DFT results

## GaAl$_{2}$InO$_{6}$ in Cm
GGA-PBEsol results
remark: doubtful: it includes the strain energy of another functional's geometry
InGa$_{3}$O$_{6}$–InAl$_{3}$O$_{6}$ mixing energy (Cm endmembers as reference): 5.932 meV/atom